Calculated properties

NbHoBS (P6$_3$mc) by DFT (PBE) (remark: 4f moments left out) => magnetic moment 0.00 μB/atom
orthorhombic Fr2AgBi (Cmcm, No. 63) by r2SCAN+rVV10 => magnetic moment 0.00 μB/atom